1. K2Sb2Se3S (space group P1): r²SCAN+rVV10 shifted to the HSE06 gap zero-frequency electronic refractive index 2.57, ion-clamped dielectric constant 6.63, n(589 nm) 3.01, long-wavelength refractive-index anisotropy 0.647, birefringence at 589 nm 0.966, direct absorption edge (α = 1 μm⁻¹) 2.03 eV
2. C18H36I20N4 (space group No. 2): r²SCAN+rVV10 shifted to the HSE06 gap zero-frequency electronic refractive index 2.43, ion-clamped dielectric constant 5.90, n(589 nm) 3.14, long-wavelength refractive-index anisotropy 0.422, birefringence at 589 nm 1.185, direct absorption edge (α = 1 μm⁻¹) 1.77 eV
3. RbLiThTe3 (space group No. 63): r²SCAN+rVV10 shifted to the HSE06 gap zero-frequency electronic refractive index 2.53, ion-clamped dielectric constant 6.41, n(589 nm) 2.86, long-wavelength refractive-index anisotropy 0.218, birefringence at 589 nm 0.387, direct absorption edge (α = 1 μm⁻¹) 2.49 eV
4. RhI3 (rhodium triiodide) (space group No. 12): r²SCAN shifted to the HSE06 gap + SOC zero-frequency electronic refractive index 2.89, ion-clamped dielectric constant 8.36, n(589 nm) 3.92, long-wavelength refractive-index anisotropy 0.239, birefringence at 589 nm 0.409, direct absorption edge (α = 1 μm⁻¹) 1.84 eV
5. LiDySe2 (space group No. 166): r²SCAN shifted to the HSE06 gap zero-frequency electronic refractive index 2.46, ion-clamped dielectric constant 6.04, n(589 nm) 2.62, long-wavelength refractive-index anisotropy 0.106, birefringence at 589 nm 0.144, direct absorption edge (α = 1 μm⁻¹) 3.59 eV
6. Ca5V3O13 (space group No. 176): r²SCAN shifted to the HSE06 gap zero-frequency electronic refractive index 1.88, ion-clamped dielectric constant 3.53, n(589 nm) 1.92, long-wavelength refractive-index anisotropy 0.021, birefringence at 589 nm 0.026, Abbe number 31
7. NaRa3RuO6 (space group No. 167): r²SCAN shifted to the HSE06 gap zero-frequency electronic refractive index 2.14, ion-clamped dielectric constant 4.58, n(589 nm) 2.25, long-wavelength refractive-index anisotropy 0.001, birefringence at 589 nm 0.001, Abbe number 9.9
8. Fr4PoSe (space group P4/mmm): r²SCAN shifted to the HSE06 gap + SOC zero-frequency electronic refractive index 2.06, ion-clamped dielectric constant 4.24, n(589 nm) 2.33, long-wavelength refractive-index anisotropy 0.017, birefringence at 589 nm 0.065, direct absorption edge (α = 1 μm⁻¹) 1.82 eV
9. Sr3MgGe2 (space group No. 72): r²SCAN shifted to the HSE06 gap zero-frequency electronic refractive index 3.72, ion-clamped dielectric constant 13.8, n(589 nm) 4.12, long-wavelength refractive-index anisotropy 0.193, birefringence at 589 nm 0.139, direct absorption edge (α = 1 μm⁻¹) 1.11 eV
10. RaPbF4 (space group No. 129): r²SCAN+rVV10 shifted to the HSE06 gap zero-frequency electronic refractive index 1.75, ion-clamped dielectric constant 3.05, n(589 nm) 1.77, long-wavelength refractive-index anisotropy 0.021, birefringence at 589 nm 0.027, Abbe number 37
11. K2PbSc2O6 (space group No. 12): r²SCAN shifted to the HSE06 gap zero-frequency electronic refractive index 1.91, ion-clamped dielectric constant 3.64, n(589 nm) 1.96, long-wavelength refractive-index anisotropy 0.167, birefringence at 589 nm 0.192, Abbe number 21
12. Kurrol's salt (NaPO3) (space group P21/c): r²SCAN shifted to the HSE06 gap zero-frequency electronic refractive index 1.52, ion-clamped dielectric constant 2.32, n(589 nm) 1.53, long-wavelength refractive-index anisotropy 0.014, birefringence at 589 nm 0.014, Abbe number 81; vs observed: NaPO3 (amorphous): refractive index 1.482 (at 589 nm)
13. K2Li2NpSe4 (space group No. 12): r²SCAN+rVV10 shifted to the HSE06 gap zero-frequency electronic refractive index 2.22, ion-clamped dielectric constant 4.92, n(589 nm) 2.38, long-wavelength refractive-index anisotropy 0.117, birefringence at 589 nm 0.172, direct absorption edge (α = 1 μm⁻¹) 2.47 eV
14. C8H10N2O2 (space group P21): r²SCAN+rVV10 shifted to the HSE06 gap zero-frequency electronic refractive index 1.72, ion-clamped dielectric constant 2.97, n(589 nm) 1.76, long-wavelength refractive-index anisotropy 0.212, birefringence at 589 nm 0.237, Abbe number 27
15. K2UBrCl6 (space group No. 1): r²SCAN+U shifted to the HSE06 gap zero-frequency electronic refractive index 1.72, ion-clamped dielectric constant 2.97, n(589 nm) 1.79, long-wavelength refractive-index anisotropy 0.059, birefringence at 589 nm 0.571, direct absorption edge (α = 1 μm⁻¹) 1.88 eV
16. Pt2SnO6 (space group No. 12): r²SCAN+rVV10 shifted to the HSE06 gap zero-frequency electronic refractive index 2.39, ion-clamped dielectric constant 5.70, n(589 nm) 2.49, long-wavelength refractive-index anisotropy 0.496, birefringence at 589 nm 0.555, Abbe number 19
17. Na3(NO3)(SO4)·H2O (space group P21/m): r²SCAN+rVV10 shifted to the HSE06 gap zero-frequency electronic refractive index 1.50, ion-clamped dielectric constant 2.25, n(589 nm) 1.51, long-wavelength refractive-index anisotropy 0.121, birefringence at 589 nm 0.129, Abbe number 56; vs observed: refractive index 1.481 (darapskite, at 589 nm, single listed index)
18. Ba3Lu2O5S (space group No. 123): r²SCAN shifted to the HSE06 gap zero-frequency electronic refractive index 2.05, ion-clamped dielectric constant 4.19, n(589 nm) 2.10, long-wavelength refractive-index anisotropy 0.036, birefringence at 589 nm 0.043, Abbe number 27
19. K4Pb9 (space group No. 11): r²SCAN shifted to the HSE06 gap zero-frequency electronic refractive index 4.30, ion-clamped dielectric constant 18.5, n(589 nm) 4.12, long-wavelength refractive-index anisotropy 0.551, birefringence at 589 nm 0.521, direct absorption edge (α = 1 μm⁻¹) 0.64 eV
20. SbAs3Te6 (space group No. 11): r²SCAN+rVV10 shifted to the HSE06 gap zero-frequency electronic refractive index 5.01, ion-clamped dielectric constant 25.1, n(589 nm) 5.33, long-wavelength refractive-index anisotropy 1.232, birefringence at 589 nm 1.464, direct absorption edge (α = 1 μm⁻¹) 0.82 eV
21. K3Tl3CoO8 (space group No. 166): r²SCAN shifted to the HSE06 gap zero-frequency electronic refractive index 2.14, ion-clamped dielectric constant 4.57, n(589 nm) 2.27, long-wavelength refractive-index anisotropy 0.282, birefringence at 589 nm 0.348, direct absorption edge (α = 1 μm⁻¹) 2.80 eV
22. SrCaAg2P2 (space group No. 164): r²SCAN shifted to the HSE06 gap zero-frequency electronic refractive index 3.29, ion-clamped dielectric constant 10.8, n(589 nm) 3.89, long-wavelength refractive-index anisotropy 0.478, birefringence at 589 nm 0.378, direct absorption edge (α = 1 μm⁻¹) 0.94 eV
23. NaTl2AgF6 (space group No. 146): r²SCAN shifted to the HSE06 gap zero-frequency electronic refractive index 1.68, ion-clamped dielectric constant 2.82, n(589 nm) 1.72, long-wavelength refractive-index anisotropy 0.017, birefringence at 589 nm 0.022, Abbe number 24
24. C10H10Cl2O3 (space group No. 4): r²SCAN+rVV10 shifted to the HSE06 gap zero-frequency electronic refractive index 1.74, ion-clamped dielectric constant 3.03, n(589 nm) 1.78, long-wavelength refractive-index anisotropy 0.267, birefringence at 589 nm 0.297, Abbe number 29